First-principles data

[r²SCAN] V2W (space group P63/mmc), neutral V vacancy (site 2 of 2), 36-atom cell: avg. 1NN radial relaxation around the defect (+ outward, − inward) = -0.154 angstrom, largest displacement of a host atom = 0.226 angstrom